At the rev-vdW-DF2 level, the band of the O-H stretch of weakly hydrogen-bonded OH bonded to Si (the 3rd highest in wavenumber of 3 such; one mode per cell) at the reacting site after the step Hf-O-H* + TiCl4 → Hf-O-TiCl3* + HCl (earlier: HfCl4 binds at O-H and loses Cl as HCl, then H2O replaces the grafted group's Cl with OH, releasing HCl (three times)) on α-cristobalite SiO2(101) slab bearing 4.9 single silanols (≡Si-OH) per square nanometer of surface (1.6 nm² cell) (remark: not checked against measurements; the product may have lower forms) shows an absolute IR intensity A per cell (E-field perpendicular to the surface) of 210 km/mol.